| compound | space group | case | method | remark | result | experiment |
|---|---|---|---|---|---|---|
| TiBr3 | - | sheet | PBEsol | doubtful | DOS within ~0.4 eV of EF 0.766 states/eV per atom; DOS spin polarization near EF 97.06 % | - |
| Sc2Al3InN6 | #1 | - | PBE | - | electron effective mass m* 0.37 m_e | - |
| GaN(10-10) | - | 5.5 Å film | HSE06@PBE | - | computed band-gap energy 3.10 eV | bulk GaN (hexagonal, P63mc): band gap 3.36 eV (300 K) |
| Co2FeSi | #225 | neutral Fe on the Co site (FeCo), 32-atom cell | PBE | - | net μ_spin per cell 42.76 μ_B; largest single-site spin moment (m_max) 2.739 μ_B | - |
| TiVSi4 | #38 | - | PBEsol | doubtful: it includes the strain energy of another functional's geometry | formation energy -0.52 eV/atom | - |
| ordered Sn0.25Si0.25Ge0.5 | #115 | Ga atom occupying a Si lattice site (GaSi), 12.5% Ga | PBE | doubtful | DOS within ~0.4 eV of EF 0.127 states/eV per atom | - |
| Cu3MgCd2P4 | #111 | - | LAK | - | DOS within ~0.4 eV of EF 0.463 states/eV per atom | - |
| ordered Cd0.75Hg0.25Se0.25Te0.75(11-20) | #160 | 11.3 Å film | PBEsol | - | electron affinity (EA) 4.25 eV | - |
| SnC | #186 | under +0.8% of biaxial strain in the (0001) plane | PBEsol | - | lattice parameter along the a axis 3.585 Å; c-axis lattice parameter 11.60 Å | - |
| NbCo6Ge6(10-11) | #191 | 7.5 Å film | r²SCAN | doubtful: it includes the strain energy of another functional's geometry | surface energy σ 1.65 J/m2 | - |
| Cu2InAlO4 | P-3m1 | - | PBEsol | - | formation energy -1.54 eV/atom | - |
| Ru3IrO8 | #12 | neutral missing O atom (VO) (site 3 of 3), 24-atom cell, from the pure elements | PBE | - | formation energy 3.59 eV | - |
| ordered CdS0.75Se0.25(0 1 0) | #8 | 4.2 Å film | PBE+D3 | - | computed band-gap energy 2.52 eV | - |
| ordered Hf0.25Zr0.5Ti0.25Si0.75Ge0.25 | #6 | - | r²SCAN | - | formation energy -0.85 eV/atom | - |
| TiSi2O6 | #21 | Ta atom occupying a Ti lattice site (TaTi), 1 in 4 | PBEsol | - | net μ_spin per cell 1 μ_B; largest single-site spin moment (m_max) 0.575 μ_B | - |
| Cd5Se2Te3 | Cm | Ag substituting for Cd (site 3 of 5), 1 in 15 | WC | doubtful | net μ_spin per cell 0.487 μ_B; largest single-site spin moment (m_max) 0.084 μ_B | - |
| InAl5N6 | P3m1 | neutral Al-on-In antisite, 48-atom cell | r²SCAN | - | computed largest energy gap near the Fermi level 2.542 eV; computed ε(lowest unoccupied) − ε(highest occupied) 2.542 eV | - |
| tr6-CaSi2 | - | In atom occupying a Si lattice site (InSi) (site 1 of 2), 1 in 16 | LDA | - | DOS within ~0.4 eV of EF 0.177 states/eV per atom | - |
| rock-salt LiCl(1 1 0) | #225 | 14.3 Å film | PBEsol | - | E_vac − E_VBM 6.69 eV | - |
| ordered Sn0.2Si0.8C | #156 | neutral missing Si atom (VSi) (site 4 of 4), 30-atom cell | LDA | doubtful | net μ_spin per cell 0.192 μ_B; largest single-site spin moment (m_max) 0.099 μ_B | - |
| ordered Ga0.6Al0.4P0.2As0.8 | #160 | - | PBE+D3(BJ) | - | hole conductivity effective mass (directional harmonic mean) 0.149 m_e | - |
| SrMg | #65 | - | PBE | - | DOS within ~0.4 eV of EF 0.896 states/eV per atom | - |
| LaB6 | #221 | Zr atom occupying a La lattice site (ZrLa), 1 in 4 | SCAN | - | DOS within ~0.4 eV of EF 0.130 states/eV per atom | - |
| HfNi4As2 | P42/mnm | (001) surface, 9.4 Å film | PBE | - | WF 4.53 eV | - |
| wilkmanite (Ni3Se4) | #12 | (0 0 1) surface plane, 10.5 Å film | SevenNet-l3i5 (machine-learned potential) | - | surface energy σ 0.66 J/m2 | - |
| ordered BiOCl0.5Br0.5 | #11 | freestanding sheet, 1 layer | PBE+D3(BJ) | - | computed band-gap energy 2.60 eV | - |
| ordered Mg2Si0.5Ge0.5 | #123 | - | r²SCAN | - | computed lowest direct bandgap 0.426 eV | - |
| CaFeCoP2(1 0 0) | #119 | 7.6 Å film | PBE+D2 | doubtful: it includes the strain energy of another functional's geometry | surface energy σ 1.97 J/m2 | - |
| delafossite CuInO2 | #166 | Pb atom occupying an In lattice site (PbIn), 1 in 7 | PBE | - | ΔE_sub 1.78 eV | - |
| moncheite (PtTe2) | - | neutral missing Pt atom (VPt), 27-atom cell | PBEsol | - | DOS within ~0.4 eV of EF 0.434 states/eV per atom | - |
| InSbSe3 | - | freestanding sheet | LDA | - | electron affinity (EA) 5.47 eV | - |
| RuCo3Al4 | P4/mmm | (110) surface, 10.1 Å film | PBEsol | - | WF 4.93 eV | - |